First-principles data

near-interface Si dangling bond with three N back-bonds at Si3N4 on both polar faces of GaN, 5.1 Å into the amorphous Si3N4 from interface 2, the N face, (000-1), of GaN against Si3N4, total charge 0, reaction: among the atoms of Si-H + NH3, a step that breaks Si-H, Si-H and N-H and forms Si-H, Si-H and H-N
functional: HISS
remark: one path at one site in one model; a more direct path may be much lower; not checked against measurements
energy of the transition state relative to the neutral passivated site alone and NH3 in the gas: 2.53 eV